formula	space group	system	functional	remark	result
Sr2MnTeO6	I4/m, No. 87	(100)-oriented surface, 8.4 Å thick	HISS	not the ground state; doubtful: the run may have ended in a false, metastable or unconverged electronic or spin state	work function 6.09 eV
SnGe2C3Si2	P1, No. 1	-	r2SCAN	-	mean distance from C to its 4 nearest neighbours 2.046 Å
TiMn2Ge	Fm-3m, No. 225	magnesium-on-titanium substitution (Mg(Ti)), 1 out of 8	PBEsol+DMFT	-	largest lasting moment of a d shell in the paramagnet 1.992 μB; largest instantaneous moment of a d shell 2.682 μB
AgBiSnS4	Imma	Ga substituting for Sn, 1 in 4	PBEsol	-	substitution energy 0.26 eV
BaTiO3	Amm2	Cd substituting for Ti, 1 in 8	SCAN+rVV10	doubtful: the moment doesn't fit the electron count, so bands are partly filled on this k-mesh	net spin moment of the cell 1.356 μB; largest spin moment on one atom 0.149 μB
A15 Mo3Ge	-	hafnium-on-molybdenum substitution (Hf(Mo)), 1 out of 24	r2SCAN	-	density of states within about 0.4 eV of the Fermi level 0.472 states/eV per atom
VNbO4	Cmm2, No. 35	-	BEEF-vdW	-	density of states within about 0.2 eV of the Fermi level 0.512 states/eV per atom; spin polarisation near the Fermi level 81.19 %; largest spin moment on one atom 1.527 μB
MoRhPt	I4mm	-	PBEsol	-	density of states within about 0.2 eV of the Fermi level 0.778 states/eV per atom; mean Fermi velocity 4.996 10⁵ m/s; shear modulus (Hill average) 140.4 GPa; Young's modulus (Hill average) 361.8 GPa; elastic constant C11 519.7 GPa; elastic constant C12 115.6 GPa
V6PtNi	Pm-3, No. 200	cobalt-on-nickel substitution (Co(Ni)), 1 out of 4	optB88-vdW	-	density of states within about 0.4 eV of the Fermi level 1.272 states/eV per atom
ordered K2.5Na0.5P	P3m1, No. 156	-	PBEsol	-	volume 32.8 Å³ per atom
CoIn2	Fddd	-	WC	-	density of states within about 0.4 eV of the Fermi level 0.936 states/eV per atom
Co2Au10In3Sn	Cm, No. 8	-	PET-OMat-S (machine-learned potential)	-	shear modulus (Hill average) 17.50 GPa; Young's modulus (Hill average) 49.58 GPa; highest zone-centre vibration of the computed cell 155.7 cm⁻¹; Poisson's ratio (Hill average) 0.417; longitudinal speed of sound in a polycrystal 2.899 km/s; transverse speed of sound in a polycrystal 1.095 km/s
Sn3Ge5Se5Te3	Pm	neutral Ge vacancy (site 1 of 5), 32-atom cell	rVV10	doubtful: the cells may differ in a second way, such as a distortion that only some of them made, so their differences needn't come from the stated change	mean outward shift of the defect site's first shell of neighbours 0.362 Å; largest shift of a host atom 1.165 Å
Sc5C	R-3m, No. 166	phosphorus-on-carbon substitution (P(C)), 1 out of 4	PBEsol	-	substitution energy -0.69 eV
SrLa3Ti4O12	Pmm2, No. 25	neutral strontium antisite on the lanthanum site (Sr(La)) (site 3 of 3), 40-atom host supercell, chemical potentials taken from the elemental phases	SevenNet-l3i5 (machine-learned potential)	-	defect formation energy 0.24 eV
ZrV4W	F-43m	neutral V-on-W antisite, 24-atom cell	HSE06	-	density of states within about 0.4 eV of the Fermi level 1.025 states/eV per atom